{"compound": "Th diffusion along the Σ3 (112)[1-10] symmetric tilt grain boundary in fcc Ir", "method": "r2SCAN", "remark": "this method missed its lab check", "migration energy of the Th–vacancy pair on Ir sites along [1-10] [eV]": 2.73, "migration energy of the Th–vacancy pair on Ir sites along [11-1] [eV]": 3.57}